Q: What does PET-MAD-S 1.6 (machine-learned potential) give for PbSi3Ge4 [R3m] ((0001) biaxial strain, ε = -2.25%)?
A: The lowest optical phonon at the zone centre (negative if imaginary) is 32.94 cm⁻¹.